Simulation summary

Li₅Nb₅W₃O₂₄ (#146); r2SCAN; formation energy: -2.63 eV/atom